Calculated properties

[transition-state theory on rev-vdW-DF2//r2SCAN+rVV10] clean (0001) surface of ruthenium, H2O adsorbed on a full inhibitor layer of bis(dimethylamino)dimethylsilane (bound by SiMe2(NMe2)2 → SiC6H17N2* + ½ H2; 1.9 per nm²), A = 1.57 nm² per cell (remark: r2SCAN+rVV10 missed its lab check on layers' densities and losses; the reference surface relaxed to a lower form): molecular desorption activation energy from the local Arrhenius slope at 250 °C = 0.24 eV, log10 k_des (k_des in s⁻¹) for desorption of the intact molecule at 150 °C = 12.1, log10 k_des (k_des in s⁻¹) for desorption of the intact molecule at 250 °C = 12.6, log10 k_des (k_des in s⁻¹) for desorption of the intact molecule at 350 °C = 13.0
[transition-state theory on optB88-vdW//r2SCAN+rVV10] clean (110) surface of tungsten, tricarbonyl(cycloheptatriene)molybdenum adsorbed on a full inhibitor layer of trimethoxy(propyl)silane (bound by Si(nPr)(OMe)3 → SiC5H13O2* + CH2O* + ½ H2; 2.0 per nm²), A = 1.48 nm² per cell (remark: not checked against measurements; with estimated vibrations): molecular desorption activation energy from the local Arrhenius slope at 250 °C = 0.96 eV, log10 k_des (k_des in s⁻¹) for desorption of the intact molecule at 150 °C = 6.5, log10 k_des (k_des in s⁻¹) for desorption of the intact molecule at 250 °C = 8.7, log10 k_des (k_des in s⁻¹) for desorption of the intact molecule at 350 °C = 10.1
[transition-state theory on rev-vdW-DF2//r2SCAN+rVV10] amorphous SiO₂ with 4.1×10¹⁴ OH/cm², iodoethane adsorbed, A = 1.45 nm² per cell (remark: not checked against measurements; one patch of a glass that a learned potential made; the slab has a lower form): molecular desorption activation energy from the local Arrhenius slope at 250 °C = 0.61 eV, log10 k_des (k_des in s⁻¹) for desorption of the intact molecule at 150 °C = 8.9, log10 k_des (k_des in s⁻¹) for desorption of the intact molecule at 250 °C = 10.3, log10 k_des (k_des in s⁻¹) for desorption of the intact molecule at 350 °C = 11.3, log10 k_des (k_des in s⁻¹) for desorption of the intact molecule at 450 °C = 11.9
[transition-state theory on optB88-vdW//r2SCAN+rVV10] amorphous MoO₃ with 4.1 × 10¹⁴ OH/cm² (model of Mo native oxide), Mo(CO)6 adsorbed, A = 1.46 nm² per cell (remark: not checked against measurements; one patch of a glass that a learned potential made): molecular desorption activation energy from the local Arrhenius slope at 250 °C = 0.75 eV, log10 k_des (k_des in s⁻¹) for desorption of the intact molecule at 150 °C = 8.0, log10 k_des (k_des in s⁻¹) for desorption of the intact molecule at 250 °C = 9.7, log10 k_des (k_des in s⁻¹) for desorption of the intact molecule at 350 °C = 10.9, log10 k_des (k_des in s⁻¹) for desorption of the intact molecule at 450 °C = 11.7
[transition-state theory on HSE06-D3(BJ)//r2SCAN+rVV10] β-Si₃N₄(0001) with mixed OH/NH termination (6.0 and 6.0 groups per nm², respectively), MoO2Br2 adsorbed, A = 1.50 nm² per cell (remark: not checked against measurements; the slab has a lower form): molecular desorption activation energy from the local Arrhenius slope at 250 °C = 0.83 eV, log10 k_des (k_des in s⁻¹) for desorption of the intact molecule at 150 °C = 8.0, log10 k_des (k_des in s⁻¹) for desorption of the intact molecule at 250 °C = 10.0, log10 k_des (k_des in s⁻¹) for desorption of the intact molecule at 350 °C = 11.2, log10 k_des (k_des in s⁻¹) for desorption of the intact molecule at 450 °C = 12.2
[transition-state theory on r2SCAN+rVV10] clean (111) surface of copper, HfI4 adsorbed on a full inhibitor layer of butanethiol (bound by BuSH → C4H9S* + ½ H2; 6.1 per nm²), less one molecule per cell,, A = 1.48 nm² per cell (remark: not checked against measurements; with estimated vibrations): molecular desorption activation energy from the local Arrhenius slope at 250 °C = 0.54 eV, log10 of the pre-exponential for desorption of the adsorbed molecule without reaction, in s⁻¹, at 250 °C = 17.8, log10 k_des (k_des in s⁻¹) for desorption of the intact molecule at 150 °C = 11.3, log10 k_des (k_des in s⁻¹) for desorption of the intact molecule at 250 °C = 12.6
[transition-state theory on optB88-vdW//r2SCAN+rVV10] amorphous Ta₂O₅ with 4.7×10¹⁴ OH/cm², tricarbonyl(trimethylenemethane)ruthenium adsorbed on a full inhibitor layer of trimethoxy(propyl)silane (bound by Si(nPr)(OMe)3 + H* → SiC5H13O2* + CH4O; 1.6 per nm²), less one molecule per cell,, A = 1.27 nm² per cell (remark: not checked against measurements; one patch of a glass that a learned potential made; the slab has a lower form; with estimated vibrations): molecular desorption activation energy from the local Arrhenius slope at 250 °C = 0.70 eV, log10 k_des (k_des in s⁻¹) for desorption of the intact molecule at 150 °C = 9.2, log10 k_des (k_des in s⁻¹) for desorption of the intact molecule at 250 °C = 10.8, log10 k_des (k_des in s⁻¹) for desorption of the intact molecule at 350 °C = 11.9
[transition-state theory on r2SCAN+rVV10] clean (111) surface of platinum, (benzene)(1,3-cyclohexadiene)ruthenium adsorbed, A = 1.07 nm² per cell (remark: a lower, reacted state exists; its electronic state is in doubt): molecular desorption activation energy from the local Arrhenius slope at 250 °C = 1.81 eV, log10 of the pre-exponential for desorption of the adsorbed molecule without reaction, in s⁻¹, at 250 °C = 18.8, log10 k_des (k_des in s⁻¹) for desorption of the intact molecule at 150 °C = -2.8, log10 k_des (k_des in s⁻¹) for desorption of the intact molecule at 250 °C = 1.3, log10 k_des (k_des in s⁻¹) for desorption of the intact molecule at 350 °C = 4.1, log10 k_des (k_des in s⁻¹) for desorption of the intact molecule at 450 °C = 6.1